DFT results

r²SCAN run on Sc3ZrCu2 in P4/mmm, -1.2% biaxial strain in the (001) plane finished: lowest ω_opt(Γ) (< 0 if imaginary) = 93.89 cm^-1
HISS run on T′-La2CuO4 in I4/mmm, +1% biaxial strain in the (110) plane finished: lowest ω_opt(Γ) (< 0 if imaginary) = 121.8 cm^-1
PBEsol run on HfTi3O8 in Pm finished: lowest ω_opt(Γ) (< 0 if imaginary) = 25.85 cm^-1, orientationally averaged electronic relative permittivity ε_r,∞ = 3.958, directionally averaged long-wavelength refractive index = 1.989
PBEsol run on Cs2Sr2PBi in P4mm, +3% biaxial strain in the (100) plane finished: lowest ω_opt(Γ) (< 0 if imaginary) = 17.96 cm^-1